DFT results

bilayer of H-MoSTe (S-Mo-Te from the bottom) sliding from AbA BaB to AbA CbC stacking, anion positions in capital letters, lowest atomic plane first; r2SCAN+rVV10 (remark: not checked against measurements; rough, as the gap is nearly or fully closed); change in the electrostatic potential step (top vacuum minus bottom vacuum): -8.1 mV; 2D ferroelectric polarization (half the magnitude of the out-of-plane dipole change per area on switching): 0.036 pC/m; interlayer binding energy per unit area in the AbA BaB configuration: 23.12 meV/Å²; barrier to in-plane interlayer translation out of AbA BaB stacking: 26.94 meV per unit cell; interlayer sliding barrier per unit area starting from the AbA BaB configuration: 2.772 meV/Å²; barrier to interlayer slip out of AbA CbC stacking: 4.58 meV per unit cell
a bilayer of SnSSe (Se-Sn-S from the bottom) on ZrS2 sliding from AbC AcB to AbC BaC stacking, sites lettered from the bottom, anions in capitals, strained to a common lattice; HSE06-D3(BJ) on r2SCAN+rVV10 geometries (remark: not checked against measurements); change in the electrostatic potential step (top vacuum minus bottom vacuum): -36.6 mV; 2D ferroelectric polarization (half the magnitude of the out-of-plane dipole change per area on switching): 0.162 pC/m
antiparallel bilayer of H-WTe2 on ZrS2 sliding from AbC AcA to AbC BaB stacking, stacking listed bottom to top, anions in uppercase, layers strained to a common in-plane lattice constant; LDA (remark: not checked against measurements; rough, as the gap is nearly or fully closed); change in the electrostatic potential step (top vacuum minus bottom vacuum): -58.1 mV; 2D ferroelectric polarization (half the magnitude of the out-of-plane dipole change per area on switching): 0.257 pC/m; sliding barrier (out of AbC AcA stacking): 52.67 meV per unit cell; sliding barrier per area (out of AbC AcA stacking): 4.870 meV/Å²; interlayer sliding energy barrier Eb from AbC BaB stacking order: 0.80 meV per unit cell; peak interlayer shear stress (out of AbC AcA stacking): 825 MPa